MACE-MPA-0 (machine-learned potential) run on hexagonal CdIn2GeO6 (P-6m2), at 2.5 GPa finished: V/N = 13.4 Å³ per atom
PBE+U run on orthorhombic FeNi3Si2O8 (Pmc21) finished: maximum site-projected spin moment = 3.750 μB
DFT-HSE06 run on gallium arsenide finished: calculated direct band gap = 1.127 eV [measured: band gap = 1.42 eV (300 K)]
DFT-PBE run on ScVC2 (R-3m), +2.4% biaxial strain in the (10-10) plane, other dimensions held finished: DOS within ~0.2 eV of E_F = 0.232 states/eV per atom, Fermi velocity averaged over the Fermi surface = 4.065 10⁵ m/s, E_strained − E_unstrained = 18.68 meV atom⁻¹, average in-plane stress (tensile positive) = 11.76 GPa
DFT-PBEsol run on Hg5S2Se2Te (I-4m2) finished: V/N = 28.6 Å³ per atom
DFT-PBEsol run on trigonal TiSiC2 (P3m1), +3% biaxial strain in the (0001) plane finished: lowest ω_opt(Γ) (< 0 if imaginary) = 117.5 1/cm, ε_∞ (isotropic average) = 12.80, mean long-wavelength refractive index = 3.578
DFT-PBEsol run on paraelectric lithium niobate, +3% biaxial strain in the (0001) plane finished: calculated E_gap = 2.49 eV [measured: unstrained LiNbO3 (R3c): optical gap = 3.85 eV (single crystal, congruent composition, absorption edge at 322 nm)]
DFT-PBE run on hexagonal Ag2GaAlO4 (P-6m2), -0.8% biaxial strain in the (10-10) plane finished: V/N = 11.8 Å³ per atom